Cu1 Sn2 V1 (space group P4/mmm)
functional: PBEsol
remark: not the ground state; doubtful
formation energy: 0.17 eV/atom

Fe1 Pd1 Se4 (space group P21/c)
functional: PET-OMat-S (machine-learned potential)
formation energy: -0.28 eV/atom

Ag6 Al1 Mg8 Sn1 (space group I4/mmm)
functional: PET-OMAD-S (machine-learned potential)
remark: doubtful: it relaxed to a cell whose proportions differ from the given one's by over 8%
formation energy: -0.20 eV/atom

TiPt2 (space group I41/amd)
functional: r2SCAN
remark: doubtful: it includes the strain energy of another functional's geometry
formation energy: -0.92 eV/atom

Cs3 K2 Rb1 Sb2 (space group P3m1)
functional: PBEsol+D3(BJ)
remark: doubtful: it includes the strain energy of another functional's geometry
formation energy: -0.43 eV/atom

Ag1 Nb2 (space group P4/nmm)
functional: SevenNet-l3i5 (machine-learned potential)
formation energy: 0.09 eV/atom

Cs1 K1 Na2 Te2 (space group I-4m2)
functional: r2SCAN
formation energy: -1.21 eV/atom

Ge3 Se2 Sn2 Te3 (space group Imm2)
functional: LDA
remark: doubtful: it includes the strain energy of another functional's geometry
formation energy: -0.19 eV/atom

Cu1 Ga1 Zr1 (space group P63/mmc)
functional: PBEsol
formation energy: -0.48 eV/atom

C1 Lu3 Tl1 (space group Pm-3m)
functional: PET-MAD-S 1.6 (machine-learned potential)
formation energy: -0.65 eV/atom

Cu2 Na4 P1 Sb1 (space group Amm2)
functional: PET-OMat-S (machine-learned potential)
formation energy: -0.33 eV/atom

S3 Se1 Zn4 (space group P-4m2)
functional: MACE-MPA-0 (machine-learned potential)
formation energy: -0.78 eV/atom

Cd2 Se5 Zn3 (space group I-4m2)
functional: HSE06
remark: doubtful: it includes the strain energy of another functional's geometry
formation energy: -0.81 eV/atom

niobium(II) sulfide (space group P63/mmc), initial structure: wurtzite
functional: MS-PBEl
formation energy: -0.34 eV/atom

Bi1 In3 O7 (space group Cmcm)
functional: SevenNet-0 (machine-learned potential)
formation energy: -1.28 eV/atom

Al2 Co8 Mo1 W1 (space group P3m1)
functional: r2SCAN
remark: doubtful
formation energy: -0.06 eV/atom